Calculated properties

Task: estimate the hybrid DFT (HSE06) result for As2 Ga3 In1 Sb2 (#160) (biaxially strained by +3% in the (11-20) plane, cell otherwise fixed).
Answer: elastic strain energy 20.67 meV/atom and mean in-plane stress σ$_∥$ (positive = tensile) 3.651 GPa

Task: estimate the PET-OMat-S (machine-learned potential) result for Ag1 La1 Te1 (#129) (remark: without LO-TO splitting).
Answer: top zone-centre optical mode 140 cm^-1

Q: What does DFT (r2SCAN) give for Cl1 In1 S2 Sr1 (#12) (same cell size and shape as SrBiS$_2$Cl)?
A: The calculated lowest direct bandgap is 1.749 eV.

Task: estimate the vdW-DF3-opt2 result for Bi2 Mg1 Sn2 (#36).
Answer: density of states within about 0.2 eV of the Fermi energy 0.384 states/eV per atom

Task: estimate the DFT-PBEsol result for Cu1 Ni2 Pt1 (#123).
Answer: magnetic moment per atom 0.3 μ_B/atom

Task: estimate the hybrid DFT (HSE06) result for HfSn4Se10 (P-3m1).
Answer: calculated lowest direct bandgap 1.636 eV

Q: What does r2SCAN+D3(BJ)-ATM give for As1 C1 O3 (#166)?
A: The softest optical mode frequency at q = 0 (negative if unstable) is -290.4 cm^-1, the ⟨ε$_∞$⟩ is 6.670 and the n$_∞$ (orientational average) is 2.583.

Task: estimate the MS-PBEl result for Al1 Ga1 O2 S2 Zn1 (#5) (remark: doubtful: it includes the strain energy of another functional's geometry).
Answer: alloy formation enthalpy from the I-4 parent compounds ZnGaAlS$_4$ and ZnGaAlO$_4$ 71.82 meV/atom

Task: estimate the r2SCAN+D4 result for In2 Li2 S3 Se1 (#5).
Answer: conduction-band effective mass 0.30 m₀

Q: What does DFT-PBEsol give for Al2 Co1 (#189) (remark: without LO-TO splitting)?
A: The top zone-centre optical mode is 415 cm^-1.

Q: What does PET-OMAD-S+D3(BJ) (machine-learned potential) give for MgIn2O4 (Imma)?
A: The average lattice thermal conductivity at 300 K is 16.47 W/m·K and the average κ$_L$ at 300 K (isotopically pure) is 16.58 W/m·K.

Task: estimate the DFT (r2SCAN) result for HgPb2I4 (C2/m).
Answer: density ρ 5.173 g/cm³, nearest-neighbor distance averaged over all atoms 3.359 angstrom, unit cell dimension a 21.00 angstrom, lattice parameter b 4.604 angstrom, c 8.032 angstrom and lattice parameter β (conventional cell) 111.8 degrees

Q: What does hybrid DFT (HSE06) give for C2 Nb1 W1 (#38)?
A: The calculated energy band gap is 0.0 eV.

Q: What does DFT (r2SCAN) give for Bi2 Cd4 O1 (#139)?
A: The formation energy from the elements is -0.2 eV per atom.

Q: What does hybrid DFT (HSE06) give for Al2 As2 In3 P3 (#44)?
A: The unit cell dimension a is 4.098 angstrom, the lattice parameter b is 4.108 angstrom, the c is 29.09 angstrom, the density ρ is 4.348 g/cm³, the nearest-neighbor distance averaged over all atoms is 2.491 angstrom and the d$_{min}$(P–first shell) is 2.409 angstrom.

Q: What does DFT (r2SCAN) give for Mg2 Pb1 S4 Sn1 (#10)?
A: The formation energy from the elements is -1.1 eV per atom.

Task: estimate the DFT (r2SCAN) result for Cd3Mg2Te5 (Imm2).
Answer: formation energy from the elements -0.8 eV per atom

Q: What does LAK give for K4GaBr5 (I4) (remark: doubtful: it includes the strain energy of another functional's geometry)?
A: The formation energy from the elements is -1.8 eV per atom.

Task: estimate the DFT-PBEsol result for Ga4 Hg1 Sb4 Te1 (#160) (-1% uniaxial strain parallel to [11-20]) (remark: without LO-TO splitting).
Answer: top zone-centre optical mode 217 cm^-1

Q: What does r2SCAN+rVV10 give for Nb2Co3Ni3 (C222)?
A: The density of states within about 0.4 eV of the Fermi energy is 0.648 states/eV per atom, the spin polarization around the Fermi energy is -37.84 %, the highest spin moment of any atom is 1.489 Bohr magnetons and the alloy formation enthalpy from the I4/mmm parent compounds NbCo$_3$ and NbNi$_3$ is 0.236 meV/atom.

Task: estimate the hybrid DFT (HSE06) result for Mo2Ru (P4/mmm).
Answer: calculated energy band gap 0.0 eV

Q: What does optB88-vdW give for W2Mo3N5 (P-6m2) (remark: doubtful: it includes the strain energy of another functional's geometry)?
A: The formation energy from the elements is -0.4 eV per atom.

Q: What does DFT-PBEsol give for Cu7 Ge1 (#225)?
A: The B$_0$ is 158 GPa.

Q: What does hybrid DFT (HSE06) give for Ta2Pb (I4/mmm) (-1.2% biaxial strain in the (110) plane)?
A: The softest optical mode frequency at q = 0 (negative if unstable) is 122.0 cm^-1.

Q: What does DFT (LDA) give for Mn2Fe2Ni (I4mm)?
A: The density of states within about 0.2 eV of the Fermi energy is 1.273 states/eV per atom, the spin polarization around the Fermi energy is -39.27 % and the highest spin moment of any atom is 3.434 Bohr magnetons.

Q: What does PET-MAD-S 1.6 (machine-learned potential) give for Al3 As1 Ga3 P5 (#156)?
A: The atomic volume is 21 Å³ per atom.

Task: estimate the hybrid DFT (HSE06) result for HfZr2Ru3 (P4/mmm).
Answer: density of states within about 0.2 eV of the Fermi energy 0.173 states/eV per atom

Task: estimate the rigid-ion Morse (force field) result for Ca2 O8 Sn3 (#12) (-2% uniaxial strain parallel to [010]).
Answer: elastic strain energy 3.412 meV/atom and applied uniaxial stress (σ > 0 for tension) -3.942 GPa

Q: What does TASK give for Al1 Br1 O4 Sb2 (#123)?
A: The calculated lowest direct bandgap is 2.898 eV.

Task: estimate the GFN1-xTB (tight binding) result for Ag2 Be1 Br4 (#121).
Answer: atomic volume 31 Å³ per atom

Task: estimate the DFT-PBEsol result for C2 Nb1 V1 W2 (#6).
Answer: formation energy from the elements -0.3 eV per atom

Q: What does PBEsol+DMFT give for Co4Si3Ge5 (P-43m)?
A: The long-time d-shell moment in the paramagnet (maximum over sites) is 0.044 Bohr magnetons, the largest instantaneous d-shell magnetic moment is 1.300 Bohr magnetons and the quasi-particle mass in units of the bare band mass is 1.143.